DFT results

| formula | symmetry | case | method | result |
|---|---|---|---|---|
| La₅ZnPb₃ | P6₃/mcm, #193 | - | SG4 | density of states within about 0.4 eV of the Fermi level 1.137 states/eV per atom |
| Ti₂Sn | Cmcm, #63 | - | r2SCAN+D3(BJ)-ATM | density of states within about 0.4 eV of the Fermi level 1.015 states/eV per atom |
| ZnInAl₁₀ | C2/m, #12 | - | DFT (PBEsol) | density of states within about 0.4 eV of the Fermi level 0.355 states/eV per atom; energy of mixing from ZnAl5 and InAl5 in the Cmmm structure 9.324 meV/atom |
| Pt3Al | P4/mbm | Au substituting for Al, 1 in 8 | r2SCAN meta-GGA | density of states within about 0.4 eV of the Fermi level 0.642 states/eV per atom |
| Hf₃Si₂ | P4/mbm, #127 | - | LAK | density of states within about 0.4 eV of the Fermi level 0.578 states/eV per atom |
| TaNb5C3 | R3 | neutral Ta vacancy, 36-atom cell | HSE06 hybrid DFT | density of states within about 0.4 eV of the Fermi level 0.365 states/eV per atom |
| Sc₈As₃SeS₄ | R-3m, #166 | I dopant on a S site (site 1 of 2), site fraction 1/8 | HISS | density of states within about 0.4 eV of the Fermi level 0.353 states/eV per atom |
| Ti4Ir2Co | R-3m | neutral Ti vacancy (7-fold site), 28-atom cell | r2SCAN meta-GGA | density of states within about 0.4 eV of the Fermi level 0.697 states/eV per atom; spin polarisation near the Fermi level 15.56 %; largest spin moment on one atom 1.422 μB |
| Mo₃ReS₄Se₄ | Pmm2, #25 | neutral Se vacancy (next to 3 Mo), 24-atom host supercell | r2SCAN+rVV10 | density of states within about 0.4 eV of the Fermi level 0.322 states/eV per atom |
| IrCoCu2Al6 | P3m1 | Ni substituting for Cu (next to 8 Al and 3 Co), 25% Ni | DFT-LDA | density of states within about 0.4 eV of the Fermi level 0.347 states/eV per atom |
| Sr₆Ga₉Al₁₄Zn | C222, #21 | - | r2SCAN+D3(BJ)-ATM | density of states within about 0.4 eV of the Fermi level 0.224 states/eV per atom |
| CoNi₂Sn₄ | R-3m, #166 | Zn dopant on a Ni site, site fraction 1/8 | DFT (PBEsol) | density of states within about 0.4 eV of the Fermi level 0.538 states/eV per atom |